According to GFN1-xTB (tight binding), GaAl2As3 [P3m1] (+2.4% biaxial strain in the (0001) plane) has a min. optical phonon freq. at Γ (imag. as negative) of 45.52 1/cm. At the PBE level, orthorhombic KNaVNbO<sub>6</sub> [Pmmm] (using the KNaTaNbO<sub>6</sub> cell parameters) shows a min. optical phonon freq. at Γ (imag. as negative) of -602.8 1/cm. At the PET-MAD-S 1.6 (machine-learned potential) level, tetragonal ThGeSe [I4/mmm] (using the ThGeTe cell parameters) shows a min. optical phonon freq. at Γ (imag. as negative) of 11.94 1/cm. At the PBE level, GaAlNAs [P3m1] (remark: doubtful: differences from other cells or methods may come from unequal k-meshes, smearings or other settings) shows a min. optical phonon freq. at Γ (imag. as negative) of 85.95 1/cm. According to MACE-MPA-0+D3(BJ) (machine-learned potential), InCuGa2O4 [P-6m2] has a min. optical phonon freq. at Γ (imag. as negative) of 49.58 1/cm. According to PBEsol, monoclinic GeSiN<sub>2</sub>O [P2<sub>1</sub>] has a min. optical phonon freq. at Γ (imag. as negative) of 157.4 1/cm, a mean high-frequency relative permittivity of 3.712 and a directionally averaged long-wavelength refractive index of 1.927. At the MACE-MPA-0 (machine-learned potential) level, hexagonal NiAl<sub>9</sub> [P-6m2] shows a min. optical phonon freq. at Γ (imag. as negative) of 24.53 1/cm. At the SevenNet-l3i5 (machine-learned potential) level, rhombohedral Pd<sub>3</sub>Bi<sub>2</sub>Te<sub>2</sub> [R-3m] shows a min. optical phonon freq. at Γ (imag. as negative) of -42.13 1/cm. At the PBE+D3(BJ) level, litharge (PbO) shows a min. optical phonon freq. at Γ (imag. as negative) of 81.13 1/cm. According to PET-OMat-S (machine-learned potential), trigonal Zn<sub>2</sub>STe [P3m1] has a min. optical phonon freq. at Γ (imag. as negative) of 41.95 1/cm. According to PBE+D3(BJ), rhombohedral NiBr<sub>2</sub> [R-3m] ((0001) biaxial strain, ε<sub>∥</sub> = +2.4%, ε<sub>⊥</sub> = 0) has a min. optical phonon freq. at Γ (imag. as negative) of 100.4 1/cm. According to PET-OMAD-S (machine-learned potential), a freestanding sheet of GaS (in-plane uniaxial ε = +1.5%, ⊥ shortest lattice translation) has a min. optical phonon freq. at Γ (imag. as negative) of 63.29 1/cm. According to LDA, tetragonal CuZn<sub>2</sub>ScSe<sub>4</sub> [I-42m] has a min. optical phonon freq. at Γ (imag. as negative) of 64.24 1/cm. According to PBEsol, tetragonal LaCuOS [P4/nmm] has a min. optical phonon freq. at Γ (imag. as negative) of 69.54 1/cm, a mean high-frequency relative permittivity of 7.603 and a directionally averaged long-wavelength refractive index of 2.757. At the LDA level, Hg4S2SeTe [P3m1] shows a min. optical phonon freq. at Γ (imag. as negative) of 12.60 1/cm. At the PET-OMat-S (machine-learned potential) level, tetragonal CSi<sub>3</sub> [P-4m2] shows a min. optical phonon freq. at Γ (imag. as negative) of 216.0 1/cm.